DFT results

## O vacancy near the interface of SiO2 on Si0.75Ge0.25(110) at the in-plane lattice constant of Si, at a depth of 2.6 Å in amorphous SiO2 from interface 2, 2-fold coordinated by Si
HSE06 hybrid DFT results
remark: one site in one model; shallow levels aren't counted
thermodynamically stable charge state for all Fermi levels in the Si0.75Ge0.25 gap: 0.00 e